* Cu2HgAl2S5 (space group Cc): r²SCAN electron effective mass m* 0.20 m_0
* PbSi5Ge6 (space group P3m1), at 0.5 GPa: r²SCAN cell volume per atom 22.6 Å³ per atom
* tetragonal Tl2CdSiS4 (space group I-42m), in the Tl2CdGeS4 lattice: GGA-PBEsol B0 32 GPa
* Mn13Co2 (space group C2/m): GGA-PBEsol (remark: doubtful) cell volume per atom 10.5 Å³ per atom
* trigonal Fe2Pd (space group P-3m1): PBEsol+DMFT calculated VBM–CBM gap 0.00 eV
* β-tetrathiafulvalene (C6H4S4), external pressure of 0.5 GPa: r2SCAN+rVV10 calculated direct band gap 1.772 eV
* rhombohedral BaScB2O6 (space group R-3), [1-100] axis strained uniaxially by +2%: GGA-PBEsol cell volume per atom 13.0 Å³ per atom
* tetragonal TaVNi12Ga2 (space group I4/mmm): GGA-PBEsol cell volume per atom 11.1 Å³ per atom
* orthorhombic Ni3Fe3Cu2 (space group Cmmm): r²SCAN magnetization M 1.36 μ_B/atom
* monoclinic NaLa2TlS4 (space group P2/m): r²SCAN formation energy -1.93 eV atom⁻¹
* orthorhombic B4BiAsSb2 (space group Amm2), -0.8% (001) biaxial strain: GGA-PBEsol strong-absorption onset (α = 10 μm⁻¹) 2.579 eV, reflectance at 589 nm 36.94 %, refractive index at 589 nm 4.097, k at 589 nm 0.083, refractive index at 193 nm 1.517, k at 193 nm 3.276
* tetragonal Ag5Pt2 (space group I4/mmm): r2SCAN+SOC cell volume per atom 16.5 Å³ per atom
* In5Te6 (space group C2/m), -1.5% biaxial strain in the (010) plane: HSE electronic DOS in a window of about ±0.4 eV centered on the Fermi energy 0.263 states/eV per atom, E(ε) − E(0) 3.115 meV/atom, half-trace of the in-plane stress tensor (compression negative) -1.032 GPa
* orthorhombic SrNa2SiTe4 (space group I222), in the SrAg2SiTe4 lattice: SOGGA calculated direct band gap 0.617 eV
* tetragonal Ce2FeNiN (space group P4/mmm): GGA-PBEsol cell volume per atom 16.7 Å³ per atom
* Ba2CaSb2 (space group P-3m1): WC (remark: doubtful: the gap is so narrow that the bands may be inverted) hole effective mass (harmonic mean over directions) 0.245 m_0
* orthorhombic strontium gallate (space group Pnma), in the CaGa2O4 lattice: r²SCAN calculated direct band gap 4.136 eV
* orthorhombic silver(II) fluoride (space group Cmce), ε_biax = +1.5% in the (010) plane, all other strains zero: optB88-vdW electronic DOS in a window of about ±0.2 eV centered on the Fermi energy 0.551 states/eV per atom
* monoclinic AgH4C2N3Te2 (space group P21/c): SevenNet-0+D3(BJ) (machine-learned potential) (remark: doubtful: it relaxed to a cell whose proportions differ from the given one's by over 8%) minimum optical phonon frequency ω_min at the Γ point (imaginary modes negative) 18.66 cm^-1
* tetragonal BeZn3Se4 (space group I-42m): PET-MAD-S 1.6 (machine-learned potential) cell volume per atom 21.2 Å³ per atom
* tetragonal Au3AgIn3Sb2 (space group I-4m2), -3% (110) biaxial strain: r²SCAN strain along the (110) plane normal 4.524 %
* tetragonal Y4Au3Zn (space group P4/mmm): GGA-PBEsol minimum optical phonon frequency ω_min at the Γ point (imaginary modes negative) 42.83 cm^-1
* C3F6 (space group P-1), at 2 GPa: r2SCAN+D3(BJ) cell parameter a 5.645 Å, cell length b 5.946 Å, lattice parameter c 6.153 Å, mass density 2.531 g/cm^3, average distance from each atom to its closest neighbor 1.325 Å, min. F–1NN distance 1.301 Å
* tetragonal Ni2AgCu3 (space group P4/mmm): EAM (force field) (remark: doubtful: it relaxed to a cell whose proportions differ from the given one's by over 8%) polycrystalline shear modulus in the Voigt-Reuss-Hill approximation 38.97 GPa, Hill-averaged Young's modulus 104.9 GPa, C11 173.0 GPa, C12 55.31 GPa, C13 102.9 GPa, C33 167.8 GPa